DFT results

1. amorphous SiO2 with one OH group to six Si (modelled as Si36O75H6), reaction Si-O + H2S → Si-SH + H-O of one molecule with one Si-O bond, at one 1.61 Å bond picked for a low product, with the attacked Si bonded to 4 O, and the leaving O to 2 Si at an angle of 141° to the bond, in the product: r2SCAN+rVV10 (remark: the glass is a bond-switching model) internuclear distance r between the attacked silicon and the leaving oxygen 3.11 Å, distance from the molecule-derived S to the attacked Si site 2.12 Å, distance between the S of the molecule and the transferred H 3.09 Å, separation between the departing oxygen and the hydrogen being transferred 0.98 Å
2. alpha-Al2O3 in R-3c, interstitial Fe, charge +3, 1 unpaired electron, no free-carrier scattering, 1e20 defects/cm³, 300 K, relaxation-time approximation: PBEsol (partly with r2SCAN force constants) + T-matrix and Boltzmann transport (remark: the same calculation in r2SCAN missed its lab check on dopants that give free carriers; the defect's scattering is probably a little low; leaves out scattering by the defect's spin or reorientation; sensitive to a small gap between the defect's levels) cut-off frequency below which phonon modes account for 50% of the lattice heat conduction 3.8 THz, phonon mean-free-path threshold below which 50% of heat conduction occurs 62 nm
3. Ru2Al3 in I4/mmm, Sb migration by the vacancy mechanism, on Al's site, paired with a vacancy of Al, rich limits set by the pure elements or spontaneous vacancies, ignoring other compounds: DFT (r2SCAN) (remark: this method missed its lab check; an upper bound; diffusion in real samples may be far faster) Ea for diffusion, equilibrium cv, Ru-rich 3.05 eV, Ea for diffusion, equilibrium cv, Al-rich 4.33 eV
4. elementary step HCOOH* → HCOO* + H* on Ru(10-15) precovered with 1.8 cyclopentadienyl groups per nm², slab area 1.69 × 10⁻¹⁴ cm² per cell: r2SCAN+rVV10//rev-vdW-DF2 (remark: the same calculation in rev-vdW-DF2 missed its lab check on clean surfaces' barriers; the clean surface's cell may differ in width) transition-state destabilisation relative to the clean surface, both energies referenced to the gas (positive = less stable) -0.04 eV
5. surface-hydroxylated m-HfO2(-111) (2.3 OH_t and 2.3 OH_br per nm²), C atom (bonded to 3 H and C; 1.9 Å above the adsorbate-free surface's top heavy atom; one of 7 alike) of intact adsorbed Hf(NEt2)4, θ = 0.57 nm⁻²: PBEsol ΔSCF on r2SCAN+rVV10 geometries (remark: not checked against measurements; at best metastable, as a reacted form is lower) core-level C 1s binding-energy shift (relative to C bonded to 3 H and C in gaseous Hf(NEt2)4) -0.77 eV
6. gas-phase abstraction Co(EtCp)2 + CH3 → Co(cyclo[C(CHCH3)CHCHCHCH])(EtCp) + CH4: ωB97M-V//ωB97X-D3(BJ) (remark: this method missed its lab check on activation energies) TS enthalpy relative to isolated reactants (triplet surface, T = 298 K) 31.8 kJ mol⁻¹
7. cubic GaSb, vacancy on Sb's site, 1×10²⁰ cm⁻³ of defects in the +3 charge state, neglecting phonon-carrier scattering: PBEsol (partly with r2SCAN force constants) + T-matrix and Boltzmann transport (remark: the same calculation in r2SCAN missed its lab check on dopants that give free carriers; the defect's scattering is probably a little low; the host's gap nearly or wholly closes in this functional; a lower structure may have been missed; this charge state may not be the stable one) phonon thermal conductivity kph at room temperature for a Casimir length of 20 nm 2.43 W/m-K, phonon thermal conductivity kph at room temperature for a Casimir length of 100 nm 3.75 W/m-K, phonon thermal conductivity kph at room temperature for a Casimir length of 1000 nm 5.44 W/m-K
8. I(ads) on tetragonal WSi2(112) with Si termination and 14.5 F(ads) per nm² already present, slab area 1.24 × 10⁻¹⁴ cm² per cell: r2SCAN+rVV10//rev-vdW-DF2 (remark: the same calculation in rev-vdW-DF2 missed its lab check on clean surfaces; the surface itself rearranges; the layer rearranges into a higher form than its reference, and a lower one may exist; an adsorbed state may be short-lived; the layer has a lower arrangement that the search missed; may include a further rebuilding of the surface) ΔE_ads (negative for stable adsorption) -2.03 eV, weakening of adsorption relative to the clean surface (positive if weaker) 0.82 eV
9. step in which adsorbed WF6 and adsorbed Al react to give adsorbed WF5 and adsorbed AlF on W(110): harmonic transition-state theory on rev-vdW-DF2 (remark: this method missed its lab check on barriers; an adsorbed state has a lower form, perhaps behind a barrier; the saddle is only one stage's, and another may be higher; DFT didn't follow the whole path) base-10 logarithm of the per-site forward rate constant in s⁻¹ at 200 °C and unit coverages 10.1, base-10 logarithm of the per-site forward rate constant in s⁻¹ at 300 °C and unit coverages 10.5, base-10 logarithm of the per-site forward rate constant in s⁻¹ at 400 °C and unit coverages 10.8
10. Si(111) with CH3 chemisorbed on all top-layer Si atoms, one per atom, O atom (bonded to 2 Si of the surface; one of 2 alike) of reacted RuO4 (split into HORu (with H from the slab, on C) and 3 × O (on Si)), θ = 0.87 nm⁻²: HSE06 ΔSCF on r2SCAN+rVV10 geometries (remark: not checked against measurements; other products may be lower) O 1s binding energy minus that of O bonded to Ru in gaseous RuO4 -4.48 eV
11. HfO2:Sc (Pca2₁, 6.25% cation-site substitution, 1.56% of O sites vacant for charge balance), epitaxially strained to the (111) plane of the polar phase at +2% biaxial strain, in its own lowest-energy orientation, single Hf30Sc2O63 SQS: r2SCAN+rVV10 cell volume per cation 33.89 Å^3, mean in-plane stress (tensile positive) 6.7 GPa
12. Ge on Ga's site with added H near the interface of Al2O3 on GaN(0001), Al2O3/GaN interface 1, gallium-polar (0001) orientation of the GaN, 3.5 Å into the GaN: DFT (r2SCAN) (remark: one site in one model; not checked against measurements) Eb (positive = bound) vs. H_i at 5.1 Å depth in GaN, EF = E_CBM of GaN 0.76 eV
13. amorphous 3:2:1 indium-gallium-zinc oxide, O atom (bonded to 2 In and 1 Ga at 1.91 to 2.17 Å), melt-quench model no. 5, without defects: DFT (r2SCAN) (remark: such values missed their lab check; a learned potential made the glass) ¹⁷O C_Q 2.23 MHz, electric-field-gradient (EFG) asymmetry η 0.43
14. SiO2(101) surface in the α-cristobalite phase with a silanol number of 4.9 OH/nm² (single silanols), etch step (*CH2)(*O)2SiF + CH3F(g) → (*CH2)(*O)SiF2 + *OCH3 (CH3F breaking the Si-O back bond; CH2 in place of one of the site's O neighbours), simulation box with 1.63 nm² in-plane area: r2SCAN+rVV10 (remark: charges from the smooth valence density) total Bader charge Q of the gas-derived atoms in the TS structure -0.15 e, net Bader charge on the atoms originating from the gas, with the products adsorbed -0.28 e
15. one Se atom on free-standing graphene with a divacancy rebuilt as three pentagons and three heptagons: r2SCAN+rVV10 (remark: barely checked against measurements) Eb (most stable site, vs. free atom, positive when bound) 1.37 eV
16. 4H-SiC in P63mc, Al on Si's site next to Mg on Si's site, 4H polytype, charge 0, spin 3/2, on the hexagonal site of Si and the quasi-cubic site of Si, about Cs symmetry, nucleus: C with 3 Si at 1.86 to 1.87 Å and 1 Mg at 2.12 Å, 3.53 Å from the atom with the most spin: r2SCAN on HSE06 geometries (remark: in a test radical the isotropic part was over 25% off the all-electron value) ¹³C Fermi contact term a 22.5 MHz, b(¹³C) (where A∥ = a + 2b) 14.2 MHz
17. a 4-atom Ag cluster on bare InP(110), lowest form found, unreacted with the surface: HSE06+D3(BJ)//r2SCAN+rVV10 (remark: the same calculation in r2SCAN+rVV10 missed its lab check; an atom lies within the surface; includes a change of depth between the clusters) energy to split into supported clusters of 2 and 2 atoms 0.07 eV
18. boundary diffusion of H along the Σ13 (510)[001] symmetric tilt GB in body-centered cubic Mo: DFT (r2SCAN) (remark: this method missed its lab check) [001] diffusion activation energy, migration plus any defect formation 0.33 eV, [1-50] diffusion activation energy, migration plus any defect formation 1.19 eV, activation energy difference relative to bulk diffusion, along the easiest direction 0.16 eV, effective boundary activation energy with segregation, Qgb + E_seg, minus the bulk activation energy (lowest-Q direction) -0.84 eV
19. unsupported w-AlN(0001) film (P6_3mc, 7 cation layers), 2×2 periodicity with 3 × (OH⁻ on the positive-polarization face + H⁺ on the negative-polarization face), Lu_Al doping of 1 per 33 Å² cell in the outermost cation layer at the positive-polarization face: r2SCAN on r2SCAN+rVV10 geometries (remark: not checked against measurements; includes a lasting rearrangement of the host) solution energy (taking up rock-salt LuN and giving off wurtzite AlN) -1.035 eV per Lu
20. gas-phase oxidative addition TaHCp2 + Cl2 → TaHCp2Cl2: PW6B95-D3(BJ)//ωB97X-D3(BJ) (remark: the same calculation in ωB97M-V missed its lab check on transition metals' reaction enthalpies; strong spin-orbit coupling is left out) heat of reaction ΔH at 298 K -462.0 kJ mol⁻¹
21. splitting of AlH(N(CH3)3)* into AlH* and N(CH3)3* on the Al/Ru termination of RuAl(110): harmonic transition-state theory on RPBE//rev-vdW-DF2 log10 of the forward rate coefficient in s⁻¹ at 200 °C 2.7, log10 of the forward rate coefficient in s⁻¹ at 300 °C 4.6, log10 of the forward rate coefficient in s⁻¹ at 400 °C 6.0, 300 °C reverse rate constant per site at unit coverages, log10(k/s⁻¹) 11.5
22. an O vacancy with added Cl near the interface of nitrided SiO2 on the polar faces of 4H-SiC, 0.9 Å into the amorphous SiO2 from interface 1, the Si face, (0001), of 4H-SiC against nitrided SiO2: HISS (remark: one site in one model; not checked against measurements) passivation reaction energy referenced to Cl2 molecules, with the Fermi level at midgap of 4H-SiC (negative = exothermic) -2.02 eV, passivation energy ΔE_pass with HCl as precursor and 1/2 H2 as by-product (negative = exothermic), EF at midgap of 4H-SiC -1.00 eV
23. AlTa2C in P6_3/mmc, Mg diffusion by exchange with a vacancy, occupying the Al lattice site, associated with a missing Al atom: RPBE on r2SCAN geometries (remark: not checked against measurements) solute–vacancy binding energy (positive = attractive) -0.05 eV
24. SiH3 on Si-terminated CoSi2(111) pre-covered with 3.4 EtCp nm⁻², slab area 1.49 × 10⁻¹⁴ cm² per cell: rev-vdW-DF2 (remark: the surface itself rearranges; the layer has a lower arrangement that the search missed) shortest Si–Co bond length between adsorbate and surface 2.34 Å, nearest-neighbour distance from adsorbate Si to surface Si 2.76 Å, longest Si–H bond in the adsorbed species 1.52 Å
25. reaction Mo((CH3)3CN)2(HN(CH3)2)(NH)* → Mo((CH3)3CN)2(NH)* + HN(CH3)2* on Mo/N-terminated β-Mo2N(001): optB88-vdW//rev-vdW-DF2 (remark: this method puts whole depositions too far uphill) reaction energy relative to isolated adsorbed species, without coadsorbate interactions -0.75 eV
26. second intermediate of Ga–O bond scission in Ga(OH)F(H2O)–OGa(OH)2(H2O) (Ga2O3 cluster model) by aqueous H2O2 with an unbroken O–O bond, 3 further explicit waters, etchant at 1 mol/L, a path on which the metal first binds the new group; at this point: with the bond whole and a new group other than water on the metal: ωB97M-V/SMD//B3LYP-D4 Wiberg index of the scissile Ga–O bond to the leaving group 0.43, IAO charge on the central Ga atom 1.33 e, q_IAO(leaving O) -0.82 e
27. vacancy on the Si site near the interface of the ZrO2/SiO2 layers on Si(001), at a depth of 1.7 Å in the Si from interface 1, between its upper (001) surface and SiO2, site bound to 4 Si: TASK (remark: one site in one model; shallow levels aren't counted; a nearby site is lower; a lower state of another sort isn't counted; the defect moves or rebonds away from this site; includes a wider rearrangement of the stack) most stable defect charge state with the Fermi energy at the top of the silicon valence band 1 e, thermodynamically stable charge state for EF at the Si CBM -1 e
28. gas-phase ligand exchange Rh(hfac)(CO)2 + SiH3N(CH3)2 → Rh(N(CH3)2)(CO)2 + SiH3OC(CF3)(CHC(CF3)(O)), hfac: hexafluoroacetylacetonate: PBE0-D3(BJ)//ωB97X-D3(BJ) (remark: not checked against measurements) heat of reaction ΔH at 298 K 143.0 kJ mol⁻¹
29. wurtzite AlN, Tc atom occupying an Al lattice site (TcAl), charge +1, spin 1/2, about Cs symmetry, nucleus: N with 1 Tc at 1.90 Å and 3 Al at 1.92 to 1.95 Å, 1.9 Å from the atom with the most spin: PBEsol on HSE06 geometries ¹⁴N Fermi contact hyperfine constant -1.34 MHz, axial part b of the ¹⁴N hyperfine interaction (A∥ = a_iso + 2b) 4.15 MHz, e²Qq/h (¹⁴N) 0.61 MHz, Voronoi spin population of the atom 0.080 electrons
30. free-standing brookite TiO2 nanosheet with (010) faces and 6 cation layers, Miller indices referred to a 9.2 × 5.4 × 5.1 Å cell, 2 HF adsorbed per 47 Å² surface cell on each side: r2SCAN+rVV10 (remark: not checked against measurements; sensitive to the arrangement of H) average bond length of 2-fold cation-coordinated OH at the termination with the lower vacuum level 1.99 Å, average net Bader charge of OH with 2 cation neighbors at the lower-vacuum-level surface -0.59 e
31. GaInZnO4 in R3m, Ag atom occupying a Ga lattice site (AgGa), charge-neutral defect, ordered configuration, averaged over crystal directions: PBEsol (partly with r2SCAN force constants) + T-matrix and Boltzmann transport (remark: the same calculation in r2SCAN missed its lab check; the real, disordered material conducts heat much less well) number density of defects degrading the 300 K lattice thermal conductivity by 10% 3.6e+19 cm^-3
32. reaction SiH3Cl* → SiH2Cl* + H* on Si-terminated PtSi(011) (axes b < a < c) precovered with 3.8 CH3 per nm², slab area 1.58 × 10⁻¹⁴ cm² per cell: rev-vdW-DF2 (remark: not checked against measurements) reaction energy relative to isolated adsorbed species, without coadsorbate interactions -1.29 eV